Calculated properties

gaseous BCl2(iPr-amd) (name: dichloro(N,N'-diisopropylacetamidinato)borane) was studied in binary-encounter-Bethe (BEB) theory on G0W0 levels//ωB97X-D3(BJ) (remark: this method missed its lab check), where its maximum total electron-impact ionization cross section equals 35.5 Å².
Within RPBE on r2SCAN geometries, vacancy-assisted lithium migration in IrO₂ in P4₂/mnm (Ir-site substitutional–vacancy pair, vacancy also on the Ir site) (remark: the same calculation in r2SCAN missed its lab check; a structure wasn't relaxed in its final electronic state) is found to have a Q at fixed vacancy concentration of 3.74 eV.
An O atom (bonded to 3 In and 1 Zn; 3.75 Å from the defect) at interstitial H (charge -1; as a hydroxyl; nearest metals In at 2.4 Å, In at 2.7 Å, In at 2.7 Å, In at 2.8 Å and Zn at 2.8 Å) in amorphous In-Zn oxide (In:Zn = 2:1) was studied in DFT (r2SCAN) (remark: such values missed their lab check; a learned potential made the glass; the structure isn't a minimum in HSE06; it may ionize in a larger cell; metals trap two of the electrons, and in HSE06 such forms are almost never as stable as charge +1), where its ¹⁷O quadrupolar coupling constant C_Q equals 1.58 MHz and its electric field gradient asymmetry parameter equals 0.54.
Within HSE06-D3//r2SCAN+rVV10, NH2 adsorbed on 4H-SiC(000-1), with one H on each top C atom (coverage 1.02 per nm², reacted: NH3 (with H from the surface, unbound)) (remark: not checked against measurements; other products may be lower) is found to have an E_ads for reactive adsorption from the gas phase (negative if exothermic) of -0.65 eV.
Within optB88-vdW//rev-vdW-DF2, the reaction Ru(EtCp)(dmpd)* → Ru(EtCp)* + dmpd* on Ru(10-15) precovered with 5.9 O per nm² (1.69 nm² cell, dmpd: 2,4-dimethylpentadienyl) (remark: the same calculation in rev-vdW-DF2 missed its lab check on clean surfaces' barriers; the barrier may be far too high, as the path may not begin at the reactant's lowest pose; the layer rearranges into a higher form than its reference, and a lower one may exist; the search may have missed a lower arrangement of the layer; the clean surface was searched harder than the layer) is found to have a transition-state destabilisation relative to the clean surface, both energies referenced to the gas (positive = less stable) of 1.38 eV.
The vacancy–carbon complex (VP–CP) in InP (charge +1, spin 1/2, about Cs symmetry, nucleus: P with 4 In at 2.53 to 2.58 Å, 2.53 Å from the atom with the most spin) was studied in PBEsol on HSE06 geometries (remark: this charge is never the stable one; the isotropic part lacks core polarization; in a test radical the isotropic part was over 25% off the all-electron value), where its isotropic ³¹P hyperfine coupling constant equals 19.7 MHz and its anisotropic part of the ³¹P hyperfine tensor, (A∥ − a_iso)/2 equals 12.9 MHz.
Within r2SCAN+rVV10, anatase-type TiO₂ with Ti-site co-doping by 3 V and 1 Li per 16 formula units (most favorable arrangement found, P1 symmetry, no external stress) (remark: not checked against measurements) is found to have a shortest lattice parameter of 3.765 angstrom, an intermediate unit-cell length of 3.787 angstrom, a longest cell parameter of 9.403 angstrom, a volume per formula unit of 33.52 Å³ and a max. displacement from ideal site of 0.32 angstrom.
the third TS in breaking the Ge-O bond of the GeO₂ model cluster Ge(OH)₃-OGe(OH)₃ with F⁻ ions in water (4 further explicit waters, etchant at 1 mol/L, associative path; at this point: Ge-O breaks and H transfer) was studied in B3LYP-D4/C-PCM, where its Ge-O bond distance (bond to the leaving group) equals 2.576 angstrom and its imaginary-mode frequency νi (magnitude) equals 702 cm-1.
Within r2SCAN ΔSCF on r2SCAN+rVV10 geometries, a C atom (in CH3; bonded to 3 H, and to 3 Rh of the surface; one of 2 alike) of the adsorbed product of the step AlMe2* → AlMe* + Me* (earlier: AlMe3 monomer dissociates at its bond to Me) on bare (111)-oriented rhodium surface (adsorbed at a surface density of 1.01 × 10¹⁴ per cm²) (remark: not checked against measurements; the product may have lower forms) is found to have a vacuum-referenced C 1s BE shift (adsorbate-free substrate's work function added) from the vapor-phase AlMe3 value for C with bonds to 3 H and Al of -0.28 eV, an initial-state part of the C 1s shift (relative to C bonded to 3 H and Al in gaseous AlMe3, after adding the adsorbate-free surface's work function) of 3.11 eV and a final-state (screening) part of the C 1s shift (relative to C bonded to 3 H and Al in gaseous AlMe3, after adding the adsorbate-free surface's work function) of -3.39 eV.
Within B2GP-PLYP-D3(BJ)//ωB97X-D3(BJ), the electron-induced ion-pair dissociation of gaseous Cr(CO)₅(N₂) into N₂⁺ and Cr(CO)₅⁻ (remark: not checked against measurements; spin-contaminated) is found to have a thermochemical threshold Eth(0 K) of 14.87 eV.
gaseous PdCp2 (name: bis(cyclopentadienyl)palladium) was studied in ωB97M-V//ωB97X-D3(BJ) (remark: a ground state's spin is unsure), where its spin multiplicity of the lowest electronic state equals 3.
Within HISS, the hafnium–carbon complex (HfSi–CSi) in β-Si₃N₄ (spin magnetic moments of 1 and 0 μB in charge states +1 and 0, respectively, metastable in charge state 0) (remark: such values missed their lab check) is found to have a vertical PL energy, conduction band electron captured by the defect at q = +1 of 3.96 eV, a Franck-Condon photoionization energy for electron release from charge 0 of 6.09 eV, a vertical emission energy for radiative hole capture at charge state 0 of 0.53 eV and a vertical valence-band-to-defect transition energy, initial charge +1 of 2.66 eV.
Within DFT (r2SCAN), AlN in F-43m (in tension along [100], other stresses relaxed) is found to have an E_strain at tensile strain ε = 1% of 0.6 meV atom⁻¹, an E_strain at tensile strain ε = 2.5% of 4.2 meV atom⁻¹, an E_strain at tensile strain ε = 5% of 17.4 meV atom⁻¹, an E_strain at tensile strain ε = 7.5% of 40.8 meV atom⁻¹, an E_strain at tensile strain ε = 10% of 74.8 meV atom⁻¹ and an E_strain at tensile strain ε = 12.5% of 120.1 meV atom⁻¹.
Within HSE06 ΔSCF on r2SCAN+rVV10 geometries, a surface O atom (bonded to Si, and to Ga of the adsorbate; 0.3 Å below the adsorbate-free surface's top heavy atom) beside the adsorbed product of the step O-GaEt2* → O-Ga(CH2CH2)* + C2H6 (earlier: GaEt3 binds at O-H and loses Et as C2H6) on SiO₂(101) (α-cristobalite, single SiOH: 4.9 nm⁻²) (adsorbed at a surface density of 0.61 × 10¹⁴ per cm²) (remark: its lab check passed, but had no case like this; the product may have lower forms) is found to have a binding energy Eb of the oxygen 1s level with respect to the vacuum level of the surface without adsorbates (calibrated to one measured line) of 536.79 eV and an O 1s binding energy shift relative to the substrate peak of -1.16 eV.
Ag on Ta's site in Ta3N5 in Cmcm (on the 8f site with 6 N neighbours at a mean 2.09 Å) was studied in hybrid DFT (HSE06) (remark: less sure for a partly filled d or f shell; a charge may not be stable), where its (4+/2+) defect level above the top of the valence band equals 0.15 eV and its (4+/2+) defect level below the bottom of the conduction band equals 2.12 eV.
Within DFT (r2SCAN), an O atom (bonded to 2 In and 1 Zn; 2.89 Å from the defect) at an O vacancy holding one H (charge +1; as H on metal; the missing O was bonded to 3 In and 1 Zn; nearest metals In at 2.1 Å, In at 2.2 Å, Zn at 2.2 Å, In at 2.4 Å and Ga at 2.9 Å) in In-Ga-Zn oxide (amorphous, 3:1:1 metal atomic ratio) (remark: such values missed their lab check; a learned potential made the glass) is found to have a ¹⁷O quadrupolar coupling constant C_Q of 5.64 MHz and an electric field gradient asymmetry parameter of 0.49.
Within DFT (r2SCAN), host Si-O bond close to the interface of an amorphous Al₂O₃ film on amorphous SiO₂ (0.4 Å into the amorphous Al2O3 from interface 1, total charge 0, reaction: Si-O + HF → Si-F + H-O) (remark: one path at one site in one model; an end point may not be fully relaxed; only H's modes are counted, with one too many at the saddle; not checked against measurements) is found to have a ΔE_ZPE‡ (forward, H) of 0.025 eV, a ZPE correction to the forward barrier (D) of 0.018 eV, a change in reverse barrier height due to zero-point energy, H case of 0.006 eV, a change in reverse barrier height due to zero-point energy, D case of 0.004 eV, a ΔE_ZPE (reaction, H) of 0.019 eV and a ZPE correction to the reaction energy (D) of 0.013 eV.
The silicon–hafnium complex (SiY–HfY) in cubic Y₂O₃ (charge -2, on the Y site with 6 O at 2.25 to 2.33 Å and the Y site with 6 O at 2.28 Å, atom: O with 1 Hf at 1.95 Å and 2 Y at 2.19 to 2.34 Å, 2.0 Å from the defect) was studied in HSE06 ΔSCF on r2SCAN geometries (remark: such values missed their lab check), where its O 1s core-level shift (CLS) referenced to the ideal bulk crystal equals -1.20 eV.
Within DFT (r2SCAN), an O atom (bonded to 2 In and 1 Zn; 3.20 Å from the defect) at an O vacancy with one H 2.0 Å away (charge -1; as H on metal; the missing O was bonded to 3 In; the metals nearest to the vacant site are In at 1.7 Å, In at 1.7 Å, In at 2.2 Å, Ga at 3.6 Å and Ga at 3.6 Å) in In-Ga-Zn oxide (amorphous, 3:1:2 metal atomic ratio) (remark: such values missed their lab check; a learned potential made the glass; metals trap two of the electrons, and in HSE06 such forms are almost never as stable as charge +1) is found to have a ¹⁷O quadrupolar coupling constant C_Q of 3.47 MHz and an electric field gradient asymmetry parameter of 0.36.
An O atom (neighbours Ga at 1.79 Å (which has 4 O), Zn at 1.96 Å (4 O), Zn at 1.99 Å (4 O)) in amorphous Ga-Zn-O with Ga:Zn = 1:1 (defect-free quenched configuration #4) was studied in LAK ΔSCF on r2SCAN geometries (remark: not checked against measurements; a learned potential made the glass), where its O 1s BE shift vs. mean O BE of the defect-free film equals -0.55 eV.
Within LDA on r2SCAN+rVV10 geometries, a free-standing (111) film of 6 cation layers cut from polar orthorhombic (Pca21) HfO2 (polar axis c, with 1 × (OH⁻ added on the positive face and H⁺ added on the negative face), doped with 2 Al for Hf and 1 O vacancy per 45 Å² cell, dopants in the outermost cation layer at the polarization's negative face) (remark: not checked against measurements; includes a lasting rearrangement of the host; sensitive to the arrangement of H) is found to have a change in vacuum-level discontinuity on dopant incorporation (surface with positive polarization charge minus surface with negative polarization charge) of -0.91 eV.
cation-anion co-doped m-Hf₀.₅Zr₀.₅O₂ (P21/c), Sc on 6.25% of cation sites, Cl on 3.12% of anion sites (fully relaxed, single Hf₁₅Zr₁₅Sc₂O₆₂Cl₂ SQS) was studied in DFT-PBEsol, where its average clamped static dielectric constant equals 20.1, its smallest eigenvalue of the static εr tensor at zero strain change equals 16.7, its ε2^S (static, ε1^S ≤ ε2^S ≤ ε3^S, principal values) equals 21.1 and its largest principal static dielectric constant at fixed strain equals 22.5.
Within LAK on r2SCAN geometries, an O atom (bonded to 2 In and 2 Zn; to 2 In and 1 Zn without the defect; 2.71 Å from the defect) at interstitial H (charge -1; as H on metal; nearest metals In at 1.9 Å, Zn at 2.0 Å, In at 2.2 Å, In at 3.0 Å and In at 3.4 Å) in amorphous In-Zn oxide (In:Zn = 1:1) (remark: such values missed their lab check; a learned potential made the glass; usually not the lowest form at this charge; includes a lasting rearrangement of the glass) is found to have a ¹⁷O quadrupolar coupling constant C_Q of -2.80 MHz.
Within DFT-PBEsol, Zr segregated to the coincidence interface between Cu(111) and Al-terminated wurtzite AlN(0001) (one impurity atom per 0.72 nm², near-coincidence match of 13:9 surface cells, in-plane rotation 13.9°, misfit accommodated by straining AlN -2.2% and -2.2%) (remark: the same calculation in r2SCAN missed its lab check; an idealized interface, with no sites tried inside the AlN; the conductor would break within itself first; includes a transfer of charge that parted faces wouldn't have) is found to have a Rice-Wang embrittlement energy per solute atom, signed negative for embrittlers and positive for cohesion enhancers, solute ending up on the AlN fracture surface of 1.69 eV.